Computed values

Task: estimate the r²SCAN result for the (1 0 0) face of Nb3TiC2N2 (I4/mmm) (slab thickness = 6.6 Å).
Answer: WF 3.19 eV

Q: What does PBEsol give for the (1 0 0) face of SnCuPd4 (C2/m) (slab thickness = 9.0 Å)?
A: The WF is 4.94 eV.

Task: estimate the r²SCAN+D3(BJ)-ATM result for the (1 0 0) face of CuPdSc (Cmcm) (slab thickness = 6.4 Å).
Answer: WF 4.11 eV

Q: What does PBEsol give for the (1 1 0) face of GaMoO4 (I41md) (slab thickness = 9.2 Å)?
A: The WF is 5.22 eV.

Q: What does HSE06 give for the (10-10) face of Ga4Sc3Ge2 (P-62m) (slab thickness = 11.9 Å)?
A: The WF is 3.49 eV.

Q: What does r²SCAN give for the (1 0 0) face of SnAuPd4 (C2/m) (slab thickness = 12.5 Å)?
A: The WF is 4.41 eV.

Task: estimate the SG4 result for a sheet of Hf2Sn3Se10 (C2/m) (2 layers).
Answer: WF 5.82 eV

Q: What does PBEsol give for the (1 1 0) face of FeCr4Nb5 (P4/mmm) (slab thickness = 8.6 Å)?
A: The WF is 4.57 eV.